First-principles data

When the Mg-Si pair (MgAl–SiAl) in wurtzite AlN (space group P6_3mc, hexagonal) (charge +1, spin 1/2, about C1 symmetry, nucleus: Al with 4 N at 1.87 to 1.91 Å, 1.91 Å from the atom with the most spin) is calculated with HSE06 (remark: the isotropic part lacks core polarization), the smallest-magnitude principal value of the ²⁷Al hyperfine tensor is -23.4 MHz, the principal ²⁷Al hyperfine coupling of second-largest magnitude is -25.8 MHz and the aluminum-27 A-tensor principal value with the largest magnitude is -26.7 MHz.
When the C-Mg pair (CO–MgAl) in sapphire (Al2O3) (charge 0, spin 1/2, about C1 symmetry, nucleus: Al with 6 O at 1.83 to 1.98 Å, 2.88 Å from the atom with the most spin) is calculated with HSE06 (remark: the isotropic part lacks core polarization), the smallest-magnitude principal value of the ²⁷Al hyperfine tensor is 16.9 MHz, the principal ²⁷Al hyperfine coupling of second-largest magnitude is 17.7 MHz and the aluminum-27 A-tensor principal value with the largest magnitude is 22.3 MHz.